Computed values

Calculations on a Ga atom (bonded to 4 O; 3.58 Å from the defect) at an O vacancy holding one H (charge +1; as H on metal; the missing O was bonded to 1 In, 1 Ga and 2 Zn; nearest metals Zn at 2.1 Å, Ga at 2.1 Å, In at 2.1 Å, Zn at 2.3 Å and Zn at 3.3 Å) in amorphous InGaZnO4 with r²SCAN (remark: such values missed their lab check; a learned potential made the glass) yield a C_Q(⁷¹Ga) of 16.4 MHz and an EFG tensor asymmetry of 0.23.